formula & space group & lab value & method & result \\
\hline
ScCrF$_{5}$ & P2$_{1}$/c & - & r2SCAN+U & D$_{calc}$ 3.07 g cm⁻³; energy above the convex hull of competing phases 24 meV per atom \\
VO & Pmmn & VO (cubic, Fm-3m): cohesive energy = 6.1555 eV per atom (0 K); VO (rock-salt, Fm-3m): density = 5.758 g/cm³ (287 K) & r2SCAN meta-GGA & D$_{calc}$ 5.72 g cm⁻³; energy above the convex hull of competing phases 35 meV per atom; cohesive energy per atom 5.98 eV atom⁻¹ \\
PtGaSi$_{2}$ & Cmcm & - & r2SCAN meta-GGA & D$_{calc}$ 6.96 g cm⁻³; energy above the convex hull of competing phases 183 meV per atom; cohesive energy per atom 4.71 eV atom⁻¹; total DOS at the Fermi energy 0.30 per eV per atom \\
YMo$_{5}$ & Cmcm & - & r2SCAN meta-GGA & D$_{calc}$ 8.54 g cm⁻³; energy above the convex hull of competing phases 93 meV per atom; cohesive energy per atom 5.29 eV atom⁻¹; total DOS at the Fermi energy 0.68 per eV per atom \\
YPt$_{4}$In & Cmmm & - & r2SCAN meta-GGA & D$_{calc}$ 14.44 g cm⁻³; energy above the convex hull of competing phases 91 meV per atom; cohesive energy per atom 5.70 eV atom⁻¹; total DOS at the Fermi energy 0.36 per eV per atom \\
CaGeO$_{3}$ & C2/c & CaGeO3 (perovskite, Pnma): density = 5.17 g/cm³ & r2SCAN meta-GGA & D$_{calc}$ 3.98 g cm⁻³; cohesive energy per atom 5.42 eV atom⁻¹ \\
RePdP$_{2}$ & P2/m & - & r2SCAN+rVV10 & D$_{calc}$ 9.78 g cm⁻³; energy above the convex hull of competing phases 91 meV per atom; cohesive energy per atom 5.26 eV atom⁻¹; total DOS at the Fermi energy 0.31 per eV per atom \\
SnSi$_{6}$ & C2/m & - & r2SCAN meta-GGA & D$_{calc}$ 3.14 g cm⁻³; energy above the convex hull of competing phases 45 meV per atom; cohesive energy per atom 4.42 eV atom⁻¹; total DOS at the Fermi energy 0.07 per eV per atom \\